Simulation summary

dissociation step SiBr₂CH₃(a) → CH₃(a) + SiBr₂(a) on the Si-terminated (101̄1) slab of hexagonal MoSi₂ by optB88-vdW//rev-vdW-DF2 (remark: the same calculation in rev-vdW-DF2 missed its lab check; only an estimate, as no saddle converged) -> reaction barrier measured from the adsorbed reactant 0.74 eV
amorphous In-Zn-O with In:Zn = 5:1, O atom (bonded to 4 In; 2.39 Å from the defect) at an O vacancy with one H 4.1 Å away (charge +1; as H on metal; the missing O was bonded to 4 In; the metals nearest to the vacant site are In at 2.2 Å, In at 2.3 Å, In at 2.5 Å, In at 2.7 Å and Zn at 2.9 Å) by LAK on r2SCAN geometries (remark: such values missed their lab check; a learned potential made the glass) -> C_Q (e²qQ/h) of ¹⁷O 2.34 MHz
O vacancy with added H near the interface of monoclinic HfO₂(001) on amorphous SiO₂, distance to interface 1 = 5.9 Å, in m-HfO₂ by HISS (remark: one site in one model; a metastable level in HSE06; includes a wider rearrangement of the stack; its depth differs with its charge; the same calculation in HSE06 missed its lab check) -> trap level Et(0/-1) above EV of monoclinic HfO₂ 5.78 eV
Ge(111), with one Cl on each top Ge atom, after adsorbing 6.4 Cl per nm², 1.25 nm² cell by rev-vdW-DF2//r2SCAN+rVV10 (remark: a rebuilt layer, which a real surface needn't reach; r2SCAN+rVV10 missed its lab check on level shifts) -> shift of the vacuum level from the unmodified surface, relative to the potential deep in the slab -0.02 eV
polar orthorhombic (Pca21) HfO2 with Sn on 6.25% of the cation sites, (001) film at -2% biaxial strain, one quasi-random Hf30Sn2O64 cell, lowest unconstrained path found for polarization reversal in 32 formula units by HSE06 on r2SCAN+rVV10 geometries -> theoretical bandgap (at the transition state) 5.77 eV
VN(001)/P4mm-BaTiO₃(001)/VN(001) capacitor under short-circuit boundary conditions, 16 cation planes thick, ending in TiO2 below and BaO above, rock-salt VN strained to fit the film, abrupt single-domain model, polarized away from the top interface by r2SCAN+rVV10 (remark: the same calculation in HSE06 missed its lab check; carriers spilled into the film in r2SCAN+rVV10, so barriers and fields reflect a pinned band edge, not the interface) -> conduction-band offset from the electrode Fermi level (P away from the interface) -0.41 eV, n-type Schottky barrier with polarisation pointing towards the interface -0.08 eV, φBp at the interface where P points from the electrode into the film 2.64 eV, hole Schottky barrier height with polarization pointing toward the interface 2.31 eV
monoclinic HfO₂ in P2₁/c, hafnium-site cadmium, charge 0, atom: Cd with 6 O at 2.14 to 2.42 Å, part of the defect by r2SCAN ΔSCF (remark: such values missed their lab check, which had only other elements) -> Cd 3d core-level binding energy shift relative to substitutional Cd on the Hf site in charge state -2 0.68 eV, initial-state contribution to the Cd 3d core-level shift relative to substitutional Cd on the Hf site in charge state -2 0.75 eV, Cd 3d XPS shift due to final-state effects (referenced to cadmium substituting for hafnium in the -2 charge state) -0.07 eV
Ge interstitial in a-W₆₄B₂₀N₁₆, inserted into the largest voids, then relaxed, average over sites by DFT-r2SCAN (remark: a learned potential made the glass) -> Bader charge of Ge at its equilibrium site -0.38 e, atomic volume of Ge at its relaxed site from Bader analysis 14.8 Å³, local magnetic moment of Ge in the relaxed position 0 μ_B, separation of the germanium atom from its closest neighbor in the relaxed state 2.32 Å